DFT results

We ran r²SCAN on rhombohedral Sc₂Ga₂S (space group R3̄m) and found that its heat of formation is -0.95 eV per atom.

We ran r2SCAN+rVV10, with independent particles on 1T-TaSe₂ and found that its thin-film extinction coefficient (k) at λ = 365 nm is 0.76 and its n_film(365 nm) is 2.59.